Calculated properties

Formula, Space group, Theory, Bulk modulus in the Reuss approximation at 300 K calculated with the PBEsol functional [GPa]
Cu4CaP2, #136, "PBEsol, Reuss's bound at 300 K", 114.2